Calculated properties

| Crystal | Symmetry | Method | Remark | Alloy formation enthalpy from the C2 parent compounds Hf3ZrNi4Ga2Sb2 and Hf3ZrNi4Ga2Bi2 [meV atom⁻¹] |
|---|---|---|---|---|
| Hf3ZrNi4Ga2BiSb | C2 | LDA | doubtful: it includes the strain energy of another functional's geometry | 2.281 |